DFT results

BLYP gives Rb₂MnBr₄ [#69] (uniaxial [001] strain of +2%) a magnetic moment of 0.00 μB/atom.

GGA-PBEsol predicts that Ni₅Te₈ [#12] has a near-Fermi-level density of states (DOS, window half-width ≈ 0.4 eV) of 0.595 states/eV per atom.